crystal & symmetry & case & theory & volume [Å³ per atom] \\
\hline
Na2LiRhH6 & P-3m1, No. 164 & +0.8% isotropic strain within the (0001) plane & r2SCAN meta-GGA & 11.7 \\
Tl3VSe3S & R3m, No. 160 & - & PET-OMat-S (machine-learned potential) & 30.3 \\
CsAlBiH & P3m1 & - & WC & 29.4 \\
TiVC & I-42d & - & DFT-LDA & 11.5 \\
SiN & Pnnm, No. 58 & - & DFT-LDA & 12.2 \\
Ba2SrMn2O8 & R-3m, No. 166 & +1.5% isotropic strain within the (0001) plane & MACE-MPA-0 (machine-learned potential) & 15.8 \\
Pb3CdSe4 & C2/m, No. 12 & - & DFT (PBEsol) & 26.8 \\
Ba2Ir2Zn & R-3m, No. 166 & - & DFT (PBEsol) & 32.7 \\
Cu2Al7 & P-31m & - & PET-OMat-S (machine-learned potential) & 15.1 \\
Pt2B & P63/mmc, No. 194 & - & r2SCAN meta-GGA & 12.8 \\
InGa2AlN2As2 & Pm, No. 6 & pressure: 4 GPa & DFT (PBEsol) & 16.6 \\
WMo2Cr & F-43m & -0.75% biaxial strain in the (001) plane & HSE06 hybrid DFT & 14.4 \\
Ga2AlBP4 & P3m1, No. 156 & - & r2SCAN+rVV10+SOC & 18.1 \\
AlSe & R3m & - & MACE-MPA-0+D3(BJ) (machine-learned potential) & 24.5 \\
MgTiPt6 & P4/mmm & - & HSE06 hybrid DFT & 14.9 \\
GaCl2Br & C2/m, No. 12 & pressure: 6 GPa & HSE06+D3 & 23.7 \\
Pb2Sn2TeSSe2 & Pm, No. 6 & - & PET-OMAD-S (machine-learned potential) & 28.3 \\
ZrTiV2O8 & P1 & - & r2SCAN meta-GGA & 10.5 \\
HfRh2Cu & Fm-3m, No. 225 & - & DFT-LDA & 14.2 \\
Si3GeO8 & R-3, No. 148 & - & PET-OMat-S (machine-learned potential) & 7.9 \\
BaPdO3 & P6322 & - & SevenNet-l3i5 (machine-learned potential) & 18.0 \\
Mg3CdRh4Ge2 & Cm, No. 8 & - & r2SCAN meta-GGA & 17.0 \\
PbBiVO5 & P-1 & at 7.5 GPa & DFT (PBEsol) & 13.5 \\
PbZn4S4Te & R3m, No. 160 & - & DFT (PBEsol) & 23.3 \\